DFT results

RPBE//rev-vdW-DF2 gives the reaction CH3OH* → CH3O* + H* on Ir(111) precovered with 7.8 Cl per nm² (1.03 nm² cell) (remark: the layer rearranges into a higher form than its reference, and a lower one may exist; the search may have missed a lower arrangement of the layer; the reactant is unbound in this method, so this means little) a barrier height from the adsorbed reactant to the transition state of 1.50 eV.
RPBE//rev-vdW-DF2 gives the reaction Al(CH3CH(CH2)CH3)(CH2CHCH2)* → Al(CH2CHCH2)* + CH3CH(CH2)CH3* on Al-terminated Ni2Al3(10-11) a barrier height from the adsorbed reactant to the transition state of 0.82 eV.
RPBE//rev-vdW-DF2 predicts that the reaction Rh(C2H4)2(acac)* → Rh(CH3C(O)CHC(CH2)O)(C2H4)2* + H* on Rh(111) precovered with 15.9 Zn per nm² (1.57 nm² cell, acac: acetylacetonate) (remark: the reactant is unbound in this method, so this means little) has a barrier height from the adsorbed reactant to the transition state of 2.46 eV.
optB88-vdW//rev-vdW-DF2 predicts that the reaction Ru(C6H6)(tmm)* → Ru(cyclo[CCHCHCHCHCH])(tmm)* + H* on Ru(0001) precovered with 7.5 CO per nm² (1.59 nm² cell, tmm: trimethylenemethane) (remark: the same calculation in rev-vdW-DF2 missed its lab check on clean surfaces' barriers) has a barrier height from the adsorbed reactant to the transition state of 0.87 eV and a transition-state destabilisation relative to the clean surface, both energies referenced to the gas (positive = less stable) of 0.05 eV.
rev-vdW-DF2 gives Hf(HBr)N* formation from Hf(NH)Br* on Hf/N-terminated HfN(100) (remark: this method missed its lab check; the path's real top is probably higher; only an estimate, as no saddle converged) a barrier height from the adsorbed reactant to the transition state of 3.40 eV.
rev-vdW-DF2 predicts that the decomposition of surface-bound MoO2I2 to surface-bound MoOI2 and O on Mo(321) with 5.4 coadsorbed Si atoms per nm² (cell cross-section 1.11 nm^2) (remark: this method missed its lab check on clean surfaces' barriers; it may split as it lands) has a barrier height from the adsorbed reactant to the transition state of 0.34 eV.
r2SCAN+rVV10//rev-vdW-DF2 predicts that surface decomposition of CH3CH(CH3)NCH* to CH3C(CH3)NCH* + H* on the Al termination of NiAl(100) (remark: the same calculation in rev-vdW-DF2 missed its lab check) has a barrier height from the adsorbed reactant to the transition state of 1.08 eV.
r2SCAN+rVV10//rev-vdW-DF2 gives the dissociation of adsorbed CH2C(C)O into adsorbed CHC(C)O and H on the Al/Ru-terminated RuAl(110) surface (remark: the same calculation in rev-vdW-DF2 missed its lab check; the slab's lower magnetic state isn't used) a barrier height from the adsorbed reactant to the transition state of 1.14 eV.